Calculated properties

At the RPBE + dilute-defect thermodynamics level, interstitial Al in Al5W (space group P6322) (Al-Al dumbbell on Al's site, lowest such form found) (remark: not checked against measurements) shows an effective formation energy at 300 °C in the stoichiometric crystal of 4.32 eV, an apparent activation energy of defect formation at 300 °C for a 0.2 at.% Al excess of 4.11 eV and an apparent activation energy of defect formation at 300 °C for a 0.2 at.% W excess of 4.60 eV. At the PBEsol + dilute-defect thermodynamics level, a scandium-on-aluminum antisite (Sc<sub>Al</sub>) in cubic ScAl intermetallic (space group #221) (remark: not checked against measurements) shows an effective formation energy at 300 °C in the stoichiometric crystal of 0.94 eV, an apparent activation energy of defect formation at 300 °C for a 0.2 at.% Al excess of 1.94 eV and an apparent activation energy of defect formation at 300 °C for a 0.2 at.% Sc excess of 0.00 eV. According to RPBE + dilute-defect thermodynamics, a silicon self-interstitial (Si<sub>i</sub>) in tetragonal tantalum silicide Ta<sub>2</sub>Si (space group #140) (in an open site, not as a dumbbell, lowest such form found) (remark: not checked against measurements) has an effective formation energy at 300 °C in the stoichiometric crystal of 4.97 eV, an apparent activation energy of defect formation at 300 °C for a 0.2 at.% Si excess of 3.36 eV and an apparent activation energy of defect formation at 300 °C for a 0.2 at.% Ta excess of 7.20 eV. According to r2SCAN + dilute-defect thermodynamics, Al_Au antisite paired with an Au interstitial in monoclinic AuAl intermetallic (space group #11) (lowest such form found, cell with β = 92°) (remark: not checked against measurements) has an effective formation energy at 300 °C in the stoichiometric crystal of 1.98 eV, an apparent activation energy of defect formation at 300 °C for a 0.2 at.% Al excess of 1.55 eV and an apparent activation energy of defect formation at 300 °C for a 0.2 at.% Au excess of 2.53 eV. According to PBEsol + dilute-defect thermodynamics, a vacant aluminum site (Va<sub>Al</sub>) in monoclinic CuAl intermetallic (space group #12) (site of multiplicity 4 and symmetry m, lowest such form found, cell with β = 125°) (remark: the same calculation in r2SCAN missed its lab check on diffusion in compounds) has an effective formation energy at 300 °C in the stoichiometric crystal of 1.46 eV, an apparent activation energy of defect formation at 300 °C for a 0.2 at.% Al excess of 1.75 eV and an apparent activation energy of defect formation at 300 °C for a 0.2 at.% Cu excess of 1.26 eV. According to r2SCAN + dilute-defect thermodynamics, a calcium-on-aluminum antisite (Ca<sub>Al</sub>) in tetragonal Al<sub>4</sub>Ca intermetallic (space group #139) (site of multiplicity 4 and symmetry -4m2) (remark: not checked against measurements) has an effective formation energy at 300 °C in the stoichiometric crystal of 2.81 eV, an apparent activation energy of defect formation at 300 °C for a 0.2 at.% Al excess of 3.77 eV and an apparent activation energy of defect formation at 300 °C for a 0.2 at.% Ca excess of -0.03 eV. At the RPBE + dilute-defect thermodynamics level, a silicon-on-nickel antisite (Si<sub>Ni</sub>) in orthorhombic nickel silicide NiSi (space group #62) (remark: not checked against measurements) shows an effective formation energy at 300 °C in the stoichiometric crystal of 2.17 eV, an apparent activation energy of defect formation at 300 °C for a 0.2 at.% Ni excess of 3.75 eV and an apparent activation energy of defect formation at 300 °C for a 0.2 at.% Si excess of -0.03 eV. At the r2SCAN + dilute-defect thermodynamics level, an osmium-on-aluminum antisite (Os<sub>Al</sub>) in cubic OsAl intermetallic (space group #221) (remark: not checked against measurements; uses lower magnetic states in which it wasn't relaxed) shows an effective formation energy at 300 °C in the stoichiometric crystal of 1.00 eV, an apparent activation energy of defect formation at 300 °C for a 0.2 at.% Al excess of 2.01 eV and an apparent activation energy of defect formation at 300 °C for a 0.2 at.% Os excess of 0.00 eV. According to PBEsol + dilute-defect thermodynamics, Y_Al antisite paired with an Al interstitial in cubic Al<sub>2</sub>Y intermetallic (space group #227) (lowest such form found) (remark: not checked against measurements) has an effective formation energy at 300 °C in the stoichiometric crystal of 4.60 eV, an apparent activation energy of defect formation at 300 °C for a 0.2 at.% Al excess of 5.74 eV and an apparent activation energy of defect formation at 300 °C for a 0.2 at.% Y excess of 3.46 eV. At the RPBE + dilute-defect thermodynamics level, a lithium-on-aluminum antisite (Li<sub>Al</sub>) in cubic Al<sub>3</sub>Li intermetallic (space group #221) (remark: not checked against measurements) shows an effective formation energy at 300 °C in the stoichiometric crystal of 0.25 eV, an apparent activation energy of defect formation at 300 °C for a 0.2 at.% Al excess of 0.31 eV and an apparent activation energy of defect formation at 300 °C for a 0.2 at.% Li excess of 0.19 eV. At the r2SCAN + dilute-defect thermodynamics level, Al_Pd antisite paired with an Pd interstitial in cubic PdAl intermetallic (space group #198) (lowest such form found) (remark: not checked against measurements) shows an effective formation energy at 300 °C in the stoichiometric crystal of 3.74 eV, an apparent activation energy of defect formation at 300 °C for a 0.2 at.% Al excess of 2.96 eV and an apparent activation energy of defect formation at 300 °C for a 0.2 at.% Pd excess of 4.53 eV. At the RPBE + dilute-defect thermodynamics level, Al on Zr's site in ZrAl (space group Cmcm) (remark: not checked against measurements) shows an effective formation energy at 300 °C in the stoichiometric crystal of 1.21 eV, an apparent activation energy of defect formation at 300 °C for a 0.2 at.% Al excess of 0.00 eV and an apparent activation energy of defect formation at 300 °C for a 0.2 at.% Zr excess of 2.42 eV. At the r2SCAN + dilute-defect thermodynamics level, a vacant aluminum site (Va<sub>Al</sub>) in cubic RhAl intermetallic (space group #221) (remark: this method missed its lab check on diffusion in compounds) shows an effective formation energy at 300 °C in the stoichiometric crystal of 0.84 eV, an apparent activation energy of defect formation at 300 °C for a 0.2 at.% Al excess of 1.69 eV and an apparent activation energy of defect formation at 300 °C for a 0.2 at.% Rh excess of 0.00 eV. At the PBEsol + dilute-defect thermodynamics level, a vacant cobalt site (Va<sub>Co</sub>) in cubic cobalt silicide CoSi (space group #198) (remark: the same calculation in r2SCAN missed its lab check on diffusion in compounds) shows an effective formation energy at 300 °C in the stoichiometric crystal of 1.35 eV, an apparent activation energy of defect formation at 300 °C for a 0.2 at.% Co excess of 2.03 eV and an apparent activation energy of defect formation at 300 °C for a 0.2 at.% Si excess of 0.00 eV. According to r2SCAN + dilute-defect thermodynamics, a zirconium-on-aluminum antisite (Zr<sub>Al</sub>) in tetragonal Al<sub>3</sub>Zr intermetallic (space group #139) (site of multiplicity 4 and symmetry -4m2, D023 structure) (remark: not checked against measurements) has an effective formation energy at 300 °C in the stoichiometric crystal of 1.98 eV, an apparent activation energy of defect formation at 300 °C for a 0.2 at.% Al excess of 4.09 eV and an apparent activation energy of defect formation at 300 °C for a 0.2 at.% Zr excess of 0.34 eV. At the PBEsol + dilute-defect thermodynamics level, Si on Ni's site paired with interstitial Ni in Ni2Si (space group Pnma) (lowest such form found) (remark: not checked against measurements) shows an effective formation energy at 300 °C in the stoichiometric crystal of 4.20 eV, an apparent activation energy of defect formation at 300 °C for a 0.2 at.% Ni excess of 4.80 eV and an apparent activation energy of defect formation at 300 °C for a 0.2 at.% Si excess of 2.60 eV.